formula	symmetry	case	theory	remark	result	lab value
Na$_2$LiScCl$_6$	R3	neutral sodium vacancy defect (site 2 of 2), simulation box of 40 atoms	DFT-LDA	doubtful: the moment doesn't fit the electron count, so bands are partly filled on this k-mesh	computed largest gap near E$_F$ 3.842 eV; computed HOMO-LUMO energy gap ΔE$_{HL}$ 0.000 eV	-
β-osmium tetraphosphide	P-1	silicon-for-phosphorus substitution (site 4 of 6), 1-in-36 replacement	DFT-LDA	-	computed largest gap near E$_F$ 1.068 eV; computed HOMO-LUMO energy gap ΔE$_{HL}$ 0.000 eV	undoped OsP4 (h, triclinic, P-1): band gap = 0.6 eV (powder, 450 to 500 K, thermal gap, twice the resistivity activation energy, resistivity vs temperature)
Sc8C3Se3O	R-3m	neutral O interstitial, 30-atom cell	r²SCAN	-	displacement d$_{max}$ of the most displaced host atom 0.210 Å	-
Sc$_2$IrCu	Fm-3m	-	HISS	-	N(E) within ~0.4 eV of E$_F$ 0.431 states/eV per atom	-
Mg2Pd2Ga3	C2/m	-	MACE-MPA-0 (machine-learned potential)	without LO-TO splitting	top zone-centre optical mode 239 1/cm	-
LaIrRhSb$_2$	P4/nmm	neutral antimony vacancy defect (4-fold site), supercell size: 30 atoms, reference: pure elements	optB88-vdW	doubtful: it includes the strain energy of another functional's geometry	defect formation energy 1.36 eV	-
Mg$_2$Zn$_3$O$_5$	C2	-	r2SCANh	-	computed E$_{gap}$ 3.14 eV	Zn0.6Mg0.4O (alloy, wurtzite, P63mc): optical gap = 4.35 eV (film, 298 K, direct-gap plot, excitonic edge, barrier layer, optical transmittance)
Sc$_4$SbTe$_3$	Pmm2	-	r²SCAN	-	N(E) within ~0.4 eV of E$_F$ 0.597 states/eV per atom	-
GdCuO$_2$	P6$_3$/mmc	cerium-for-gadolinium substitution, 1-in-8 replacement	r²SCAN	doubtful	total magnetization of the cell 50 μ_B	-
Ge3Si2	I-4m2	-	DSH	-	computed largest gap near E$_F$ 0.933 eV; computed HOMO-LUMO energy gap ΔE$_{HL}$ 0.933 eV	Si0.4Ge0.6 (alloy, amorphous): optical gap = 1.53 eV (film, hydrogenated (about 10 at.% H), E04 gap (absorption 10^4 cm-1), photothermal deflection spectroscopy)
CdO (cadmium oxide)	Pmmn	neutral oxygen vacancy defect (site 1 of 2), 24-site supercell, μ_Cd at the Cd-rich limit	PET-OMat-S (machine-learned potential)	-	defect formation energy 0.70 eV	-
Sr$_3$CaS$_4$	P4/mmm	(110) slab, 8.8 Å thin film	HSE	-	surface energy per unit area 0.40 J/m^2	-
PdNi$_2$	P-3m1	-	r2SCAN+rVV10	-	magnetic moment 0.63 μB/atom	-
Hf$_4$InGaN$_2$	P-6m2	-	r²SCAN	-	cell volume per atom 16.1 Å^3/atom	-
Ba$_2$MgGa$_4$Al$_3$	C222	-	r²SCAN	-	N(E) within ~0.4 eV of E$_F$ 0.291 states/eV per atom	-
Ca$_2$La$_4$As$_3$N$_2$	I4/mmm	neutral lanthanum vacancy defect, supercell size: 33 atoms, reference: pure elements	PET-OMAD-S (machine-learned potential)	-	defect formation energy 1.82 eV	-
AgNi$_4$Sn	F-43m	-	r²SCAN	-	unit cell dimension a 6.803 Å; D$_{calc}$ 9.733 g/cm^3; average nearest-neighbor distance ⟨d$_{NN}$⟩ 2.542 Å; average distance from Ni to its 6 nearest neighbors 2.405 Å	-
NaAg$_2$Cl$_3$	I4/mmm	-	GGA-PBEsol	-	G$_H$ 11.52 GPa; Young's modulus (Voigt–Reuss–Hill average) 31.90 GPa; second-order elastic constant C$_{11}$ 58.33 GPa; second-order elastic constant C$_{12}$ 43.25 GPa; second-order elastic constant C$_{13}$ 34.42 GPa; second-order elastic constant C$_{33}$ 74.33 GPa	-
wolframite-type indium niobate	-	silicon-for-indium substitution, 1-in-4 replacement	mTASK	-	total magnetization of the cell 1 μ_B; largest local magnetic moment (spin contribution) 0.747 μ_B	-
Ge3N4	-	(0001) film, about 8 Å thick, with Sb for the outermost N	HSEsol	-	computed minimum vertical band gap 1.330 eV	-
InGa3AsSb3	R3m	-	GGA-PBEsol	-	compression modulus 51 GPa	-
HfTiN$_2$	R3m	neutral hafnium antisite on the titanium site, supercell size: 28 atoms, reference: pure elements	r²SCAN	-	defect formation energy 0.02 eV	-
Ca3CdZn2N2As2	Pm	-	r²SCAN	-	electron effective mass m* 0.12 m_e	-
Y$_8$SiSe$_3$S$_4$	R-3m	tellurium-for-selenium substitution, 1-in-6 replacement	HSE	-	substitutional energy 1.17 eV	-
In4GaAsSb4	Imm2	(100) surface, 9.0 Å film	r2SCAN+D4	-	ionization potential 4.75 eV	-
Sc$_3$MnS$_6$	R3	zirconium-for-scandium substitution (site 1 of 3), 1-in-9 replacement	r²SCAN	-	substitutional energy -0.19 eV	-
PdNi2Se2	C2/m	Mg substituting for Ni, 1 in 16	r²SCAN	-	N(E) within ~0.4 eV of E$_F$ 0.681 states/eV per atom	-
Mg$_2$Hg$_3$Zn$_2$Te$_7$	P1	indium-for-zinc substitution (site 1 of 2), 1-in-4 replacement	GGA-PBEsol	doubtful	substitutional energy 0.73 eV	-
Sr3AuSn3	P-1	neutral Sn vacancy (next to 2 Sn), 28-atom cell, from the pure elements	HSE	doubtful: it includes the strain energy of another functional's geometry	defect formation energy 1.87 eV	-
Hf$_2$Pt$_3$Pd	P4mm	(110) slab, 9.7 Å thin film	r2SCAN+SOC	doubtful	N(E) within ~0.2 eV of E$_F$ 0.362 states/eV per atom	-
CdZn3Te4	P1	neutral Zn vacancy (site 1 of 3), 32-atom cell, from the pure elements	WC	doubtful: it includes the strain energy of another functional's geometry	defect formation energy 2.40 eV	-
MnFeCo$_6$Ga$_4$	I4/mmm	-	GGA-PBEsol	-	N(E) within ~0.4 eV of E$_F$ 0.573 states/eV per atom; spin polarization P close to the Fermi level 19.12 %; largest local magnetic moment (spin contribution) 2.888 μ_B; MAE (positive for easy axis) 0.034 meV/atom; MAE density (easy axis if positive) 0.477 MJ/m³; μ$_{orb}$ of the most magnetic element 0.011 μ_B	-